Simulation summary

interstitial O in amorphous InGaZnO4 of low density (5.24 g/cm³) (at a site where it rests at charge 0 as a peroxide ion, with O bonded to Zn at 1.96 Å, Zn at 2.10 Å, In at 2.23 Å, and O bonded to Zn at 2.01 Å, In at 2.32 Å) was studied in r2SCAN (remark: a learned potential made the glass; not checked against measurements, and a related check on crystals missed; a single hole may be bound too weakly; one site in one model), where its acceptor level (-1/0) below Ec equals 0.67 eV, its double acceptor level (-2/-1) below Ec equals 1.05 eV, its acceptor level (-1/0) above Ev equals 0.89 eV and its double acceptor level (-2/-1) above Ev equals 0.51 eV.